DFT results

[DFT (r2SCAN)] Ge3Si3C2 in Pmm2, -3.6% uniaxial strain along [001]: longest Si bond length in the first coordination shell = 2.303 Å, mean transverse normal strain = 1.060 %
[DFT (r2SCAN)] orthorhombic Zr2TiPt4Si4 in #71, uniaxial [010] strain of -2.4%: longest Si bond length in the first coordination shell = 3.024 Å, mean transverse normal strain = 0.719 %
[DFT (r2SCAN)] monoclinic FeSi (iron monosilicide) in #14, uniaxial [100] strain of +0.8%: longest Si bond length in the first coordination shell = 2.774 Å, mean transverse normal strain = -0.228 %
[DFT (r2SCAN)] Ge3Si in C2/m, +0.5% uniaxial strain along [100]: longest Si bond length in the first coordination shell = 2.422 Å
[DFT (r2SCAN)] orthorhombic HfZr3Mo2Si4 in #38, under biaxial strain of -1% in the (001) plane: longest Si bond length in the first coordination shell = 2.781 Å, strain perpendicular to the (001) plane = 0.648 %
[HSE06+D3] monoclinic GeCl3F3Si in #12, 4 GPa: longest Si bond length in the first coordination shell = 1.995 Å, relative change in volume ΔV/V0 = -22.81 %
[hybrid DFT (HSE06)] orthorhombic Rb2SiSb2 in #72: longest Si bond length in the first coordination shell = 2.604 Å
[DFT (r2SCAN)] orthorhombic ZnSiO3 (zinc metasilicate) in #72, uniaxial [001] strain of +2%: longest Si bond length in the first coordination shell = 1.635 Å, mean transverse normal strain = -1.015 %
[hybrid DFT (HSE06)] monoclinic Ag4Cd2SiGeS8 in #6, under biaxial strain of +2% in the (001) plane: longest Si bond length in the first coordination shell = 2.149 Å, strain perpendicular to the (001) plane = -2.172 %
[DFT (r2SCAN)] Sn6SiGe3 in Imm2, at 0.5 GPa: longest Si bond length in the first coordination shell = 2.622 Å, relative change in volume ΔV/V0 = -0.946 %
[DFT (r2SCAN)] Si5Ge3C2 in Cm, at 9 GPa: longest Si bond length in the first coordination shell = 2.304 Å, relative change in volume ΔV/V0 = -6.752 %
[DFT (r2SCAN)] orthorhombic TaSi3C4 in #38: longest Si bond length in the first coordination shell = 1.962 Å
[DFT (r2SCAN)] orthorhombic ZrNbSiGe in #47, under biaxial strain of -0.5% in the (100) plane: longest Si bond length in the first coordination shell = 2.681 Å, strain perpendicular to the (100) plane = 0.430 %
[DFT (r2SCAN)] Ba3Ge2Si2 in Immm, at 6 GPa: longest Si bond length in the first coordination shell = 2.409 Å, relative change in volume ΔV/V0 = -10.75 %
[DFT (r2SCAN)] IrCo2RuSi4 in Pmmm: longest Si bond length in the first coordination shell = 2.708 Å
[DFT (r2SCAN)] orthorhombic Al8SiCN4S2 in #38, uniaxial [100] strain of -1.5%: longest Si bond length in the first coordination shell = 2.281 Å, mean transverse normal strain = 0.434 %